Crystal	Method	Remark	Result
the Σ13 (431)[-111] symmetric tilt grain boundary in rock-salt TiN	r²SCAN	not checked against measurements	work of separation relative to the crystal's relaxed free surfaces 3.39 J m-2; work of cohesion of the perfect crystal across the grain-boundary planes 5.87 J m-2
Σ67 (337)[1-10] symmetric tilt grain boundary in diamond-cubic C	r²SCAN	not checked against measurements; a lower structure may exist	work of separation relative to the crystal's relaxed free surfaces 8.24 J m-2
the Σ55 (756)[11-2] symmetric tilt grain boundary in bcc Nb	r²SCAN	not checked against measurements	work of separation relative to the crystal's relaxed free surfaces 3.83 J m-2; work of cohesion of the perfect crystal across the grain-boundary planes 5.07 J m-2
the Σ61 (650)[001] symmetric tilt grain boundary in diamond-cubic Si	r²SCAN	not checked against measurements; may depend on the cell's size	work of separation relative to the crystal's relaxed free surfaces 2.79 J m-2
the Σ9 (552)/(-1-12)[1-10] asymmetric tilt grain boundary in fcc Rh	r²SCAN	not checked against measurements	work of separation relative to the crystal's relaxed free surfaces 3.87 J m-2; work of cohesion of the perfect crystal across the grain-boundary planes 5.18 J m-2
Σ33(225)[1-10] symmetric tilt GB in fcc Ag	r²SCAN	not checked against measurements; a lower structure may exist; may depend on the cell's size	work of separation relative to the crystal's relaxed free surfaces 1.74 J m-2
(31-43)-twin boundary in A3-structured Zr	r²SCAN	not checked against measurements; r2SCAN puts another bulk phase lower; may depend on the cell's size; the boundary is a wide layer	work of separation relative to the crystal's relaxed free surfaces 3.01 J m-2
(-112) twin grain boundary in monoclinic ZrO2	r²SCAN	not checked against measurements; a lower structure may exist; may depend on the cell's size	work of separation relative to the crystal's relaxed free surfaces 1.69 J m-2
the Σ37 (750)[001] symmetric tilt grain boundary in fcc Al	r²SCAN	not checked against measurements	work of separation relative to the crystal's relaxed free surfaces 1.73 J m-2; work of cohesion of the perfect crystal across the grain-boundary planes 2.31 J m-2
Σ53 (950)[001] symmetric tilt grain boundary in bcc Ta	r²SCAN	not checked against measurements; may depend on the cell's size	work of separation relative to the crystal's relaxed free surfaces 3.92 J m-2
Σ5 (310)[001] symmetric tilt grain boundary in rock-salt TaC	r²SCAN	not checked against measurements	work of separation relative to the crystal's relaxed free surfaces 2.41 J m-2; work of cohesion of the perfect crystal across the grain-boundary planes 4.47 J m-2
Σ37 (610)[001] symmetric tilt grain boundary in fcc Au	r²SCAN	not checked against measurements; a lower structure may exist	work of separation relative to the crystal's relaxed free surfaces 1.78 J m-2